With DFT-r2SCAN, we obtain for NbMoSb (P4/nmm) a mass per unit volume of 8.52 g/cm3, a cohesive energy of 4.93 eV/atom and an electronic density of states at the Fermi level N(E_F) of 0.531 per eV per atom. Calculations on Cs4Bi2O5 (P-1) with r²SCAN+rVV10 yield an E_form of -1.50 eV/atom.